* V_O–2H complex near the interface of a-SiO2 on a-InGaZnO4, depth in a-SiO2 = 1.6 Å, relative to interface 1: HSE06 hybrid DFT (remark: one site in one model; the passivant doesn't stay bonded at the defect; includes a wider rearrangement of the stack; its depth differs with its charge; not checked against measurements) energy gained by binding 2 separate interstitial H atoms from 4.1 Å into a-SiO2 (positive if bound), E_F at the top of the a-InGaZnO4 valence band 1.06 eV